Relaxed structures from a DFT study of the reaction NiCp(NO)* → Ni(Cp)* + NO* on Si-terminated NiSi2(111) precovered with 2.6 N(CH3)2 per nm²

They can include metastable forms and reference structures, such as a clean host or a free molecule. Learned potentials proposed many of the starting structures, and made any amorphous part.

A slab (C6H18N3Ni36Si72), relaxed in rev-vdW-DF2 with the first 54 atoms held:
135
Lattice="11.5344 0 0 -5.7672 9.9891 0 0 0 27.5" pbc="T T F"
Si 0 2.22 6
Si 3.845 2.22 6
Si 7.69 2.22 6
Si -1.922 5.55 6
Si 1.922 5.55 6
Si 5.767 5.55 6
Si -3.845 8.879 6
Si 0 8.879 6
Si 3.845 8.879 6
Ni 1.922 1.11 6.785
Ni 5.767 1.11 6.785
Ni 9.612 1.11 6.785
Ni 0 4.44 6.785
Ni 3.845 4.44 6.785
Ni 7.69 4.44 6.785
Ni -1.922 7.769 6.785
Ni 1.922 7.769 6.785
Ni 5.767 7.769 6.785
Si 0 0 7.57
Si 3.845 0 7.57
Si 7.69 0 7.57
Si -1.922 3.33 7.57
Si 1.922 3.33 7.57
Si 5.767 3.33 7.57
Si -3.845 6.659 7.57
Si 0 6.659 7.57
Si 3.845 6.659 7.57
Si 1.922 1.11 9.139
Si 5.767 1.11 9.139
Si 9.612 1.11 9.139
Si 0 4.44 9.139
Si 3.845 4.44 9.139
Si 7.69 4.44 9.139
Si -1.922 7.769 9.139
Si 1.922 7.769 9.139
Si 5.767 7.769 9.139
Ni 0 0 9.924
Ni 3.845 0 9.924
Ni 7.69 0 9.924
Ni -1.922 3.33 9.924
Ni 1.922 3.33 9.924
Ni 5.767 3.33 9.924
Ni -3.845 6.659 9.924
Ni 0 6.659 9.924
Ni 3.845 6.659 9.924
Si 0 2.22 10.709
Si 3.845 2.22 10.709
Si 7.69 2.22 10.709
Si -1.922 5.55 10.709
Si 1.922 5.55 10.709
Si 5.767 5.55 10.709
Si -3.845 8.879 10.709
Si 0 8.879 10.709
Si 3.845 8.879 10.709
Si -1.893 3.313 12.274
Si 1.956 3.314 12.277
Si 5.797 3.312 12.287
Si -3.811 6.643 12.28
Si 0.033 6.646 12.279
Si 3.875 6.643 12.277
Si -5.735 9.971 12.276
Si -1.891 9.974 12.283
Si 1.95 9.975 12.277
Ni 5.801 5.535 13.049
Ni 3.875 8.864 13.049
Ni 0.034 2.202 13.05
Ni 3.874 2.202 13.053
Ni 7.725 2.2 13.055
Ni -1.886 5.531 13.052
Ni 1.956 5.531 13.054
Ni -3.811 8.861 13.058
Ni 0.033 8.865 13.054
Si 1.961 1.089 13.854
Si 5.798 1.095 13.861
Si 9.643 1.095 13.854
Si 0.037 4.425 13.852
Si 3.885 4.421 13.855
Si 7.724 4.419 13.851
Si 1.95 7.748 13.852
Si -1.883 7.751 13.854
Si 5.802 7.753 13.851
Si 0.054 2.19 15.431
Si 3.887 8.854 15.426
Si 3.898 2.195 15.485
Si 7.736 2.191 15.465
Si -1.865 5.515 15.461
Si 1.972 5.516 15.461
Si 5.83 5.519 15.455
Si -3.778 8.845 15.471
Si 0.047 8.855 15.485
Ni 1.975 1.076 16.141
Ni 5.821 1.085 16.135
Ni 0.058 4.4 16.131
Ni 3.903 4.413 16.145
Ni 7.743 4.402 16.127
Ni -1.868 7.726 16.12
Ni 1.976 7.738 16.142
Ni 5.814 7.747 16.146
Ni 9.665 1.08 16.154
Si -1.868 3.315 16.887
Si 1.975 3.298 16.911
Si -3.782 6.627 16.906
Si 3.9 6.633 16.86
Si -5.721 9.97 16.853
Si 1.957 9.959 16.9
Si 5.791 3.311 17.022
Si 0.063 6.655 17.007
Si -1.848 9.986 17.014
H 7.637 2.164 18.806
N 5.875 3.332 18.762
N 0.053 6.533 18.751
H -3.99 9.468 18.803
N -1.923 9.898 18.75
H -1.994 6.024 18.852
H 5.868 0.386 19.059
H 4.093 4.404 19.085
H 2.068 7.071 19.061
C 7.074 2.868 19.439
C -1.066 5.9 19.43
C -3.094 9.381 19.435
C 4.995 4.096 19.631
H -0.897 4.814 19.58
C 1.267 6.502 19.553
C -0.757 9.973 19.613
H 7.75 3.707 19.699
H 1.621 5.463 19.718
H -2.972 8.314 19.709
H 5.497 5.005 20.018
H -0.482 8.973 20
H 6.805 2.342 20.373
H -1.216 6.363 20.423
H -3.276 9.957 20.36
H 4.803 0.646 20.475
H 4.688 3.481 20.498
H 1.074 6.953 20.543
